- amorphous mixed oxide of indium, gallium and zinc in the atomic proportions 1:1:4, Zn atom (neighbours O at 1.90, 1.95, 2.01 and 2.06 Å; nearest metal Zn at 2.81 Å; 4.79 Å from the defect) at an O vacancy holding one H (charge 0; as H on metal; the missing O was bonded to 1 In and 2 Zn; nearest metals Zn at 1.6 Å, In at 2.1 Å, In at 2.5 Å, Ga at 3.0 Å and Zn at 3.0 Å): LAK on r2SCAN geometries (remark: not checked against measurements; a learned potential made the glass; the isotropic part lacks core polarization; this form is never the stable one in HSE06) contact hyperfine coupling to the Zn-67 nucleus 12.4 MHz, smallest-magnitude ⁶⁷Zn A-tensor principal component 11.7 MHz, ⁶⁷Zn hyperfine principal value (intermediate in magnitude) 11.9 MHz, largest-magnitude principal value of the ⁶⁷Zn hyperfine tensor 13.7 MHz